Calculated properties

Within hybrid DFT (HSE06), the tetragonal CuYSb₂(100) surface (space group P4/nmm, no. 129) (10.6 Å thick film) is found to have a density of states within about 0.2 eV of the Fermi energy of 0.253 states/eV per atom.